Calculated properties

r2SCAN run on monoclinic Hf₂TiGeO₈ (P2), neutral vacancy on the hafnium sublattice (site 2 of 2), simulation box of 36 atoms finished: largest spin moment on one atom = 1.099 μB
LDA run on tetragonal Zr₂BiO₂ (I4/mmm), (101) slab, film thickness 7.1 Å (remark: doubtful: it includes the strain energy of another functional's geometry) finished: surface energy = 1.28 J/m²
HSE06 run on tetragonal TiCoPdGa (I4̄m2), neutral titanium-on-palladium antisite defect, simulation box of 32 atoms finished: density of states within about 0.4 eV of the Fermi level = 0.290 states/eV per atom
PET-MAD-S 1.6 (machine-learned potential) run on cubic Ra₂TlTaO₆ (Fm3̄m), (110) slab, film thickness 12.0 Å finished: surface energy = 1.00 J/m²
PBEsol run on Au7CuSn8 (P-3m1), neutral Au vacancy (site 2 of 4), 48-atom cell finished: density of states within about 0.4 eV of the Fermi level = 0.359 states/eV per atom
r2SCAN run on orthorhombic perovskite ZnGeO₃, substitutional magnesium on the germanium site, 1 out of 8 finished: lattice constant a = 5.112 Å, lattice constant b = 7.395 Å, lattice constant c = 4.963 Å, mean distance from the doped site to its 6 nearest neighbours = 2.030 Å, change in volume per atom = 1.292 %
r2SCAN run on YScCu, (110)-oriented slab, around 12 Å in thickness, indices relative to the ordered structure's axes finished: density of states within about 0.2 eV of the Fermi level = 1.315 states/eV per atom
MN12-SX run on cubic Pd₃Sb₂S₂ (I2₁3), neutral antimony-on-sulfur antisite defect, simulation box of 28 atoms finished: density of states within about 0.4 eV of the Fermi level = 0.249 states/eV per atom
PBEsol+U run on tetragonal LaFeSi (P4/nmm) finished: density of states within about 0.4 eV of the Fermi level = 0.918 states/eV per atom
r2SCAN run on orthorhombic Ta₂NbWRu₂ (Cmmm), (100) slab, film thickness 6.7 Å finished: theoretical band gap = 0.00 eV
LDA run on monoclinic ordered In₀.₆Ga₀.₄As₀.₃P₀.₅Sb₀.₂ (Cm) (remark: doubtful: it includes the strain energy of another functional's geometry) finished: energy of mixing from In3Ga2P4Sb and In3Ga2As4Sb in the R3m structure = 4.426 meV/atom
B1WC run on Ga5PAs3Sb (R3m), Bi substituting for As (site 1 of 3), 1 in 12 finished: theoretical widest gap near the Fermi level = 0.415 eV, theoretical gap between filled and empty levels = 0.415 eV
PBEsol run on Ca5ZnO6 (C2/m), Ga substituting for Zn, 1 in 4 finished: substitution energy = 0.90 eV
r2SCAN+rVV10 run on cubic Lu₂Ir₂O₇ (Fd3̄m), neutral lutetium-on-iridium antisite defect, 44-atom supercell, referenced to the pure elements finished: formation energy = -6.49 eV
rVV10 run on rhombohedral ordered MoS₁.₅Se₀.₅ (R3m), substitutional iodine on the selenium site (site 1 of 2), 1 out of 6 (remark: doubtful: it relaxed to a cell whose proportions differ from the given one's by over 8%) finished: net spin moment of the cell = 0.625 μB, largest spin moment on one atom = 0.104 μB
r2SCAN run on HfS₂Cl₂, substitutional tellurium on the chlorine site in a sheet, 1 out of 12 finished: ionization potential = 6.25 eV
HSE06 run on tetragonal YZrGe (I4/mmm), (100) slab, film thickness 8.2 Å finished: work function = 3.30 eV
PBEsol run on trigonal TiSi₃TaC₅ (P3m1), neutral vacancy on the carbon sublattice (site 1 of 5), 40-atom supercell, referenced to the pure elements finished: formation energy = 0.84 eV
LDA run on Ti3Cu6Al (Amm2), Co substituting for Cu (site 6 of 6), 16.7% Co finished: density of states within about 0.4 eV of the Fermi level = 0.700 states/eV per atom, net spin moment of the cell = 0.000 μB, largest spin moment on one atom = 0.000 μB
vdW-DF2 run on hexagonal Ba₅Sb₃ (P6₃/mcm), neutral vacancy on the barium sublattice (14-fold site), supercell size: 32 atoms, chemical potential limit: Sb-rich (remark: doubtful: it includes the strain energy of another functional's geometry) finished: formation energy = -1.09 eV
r2SCAN run on tetragonal Ag₂CdSiS₄ (I4̄2m), (100) slab, film thickness 11.0 Å finished: surface energy = 0.72 J/m²
r2SCAN run on BeZn3Se3S (R3m) finished: mean electron effective mass = 0.18 electron masses
r2SCAN run on trigonal ScZr₂N₃ (P3̄m1), (101̄0) slab, film thickness 11.1 Å finished: mean distance to the nearest neighbour = 2.148 Å, distance between the film's outermost nuclei = 9.934 Å, shortest distance between two atoms = 1.963 Å
HSEsol run on Fe6CoPt2Ni (P4mm), (110) surface, 5.8 Å film (remark: doubtful) finished: spin polarisation near the Fermi level = -5.50 %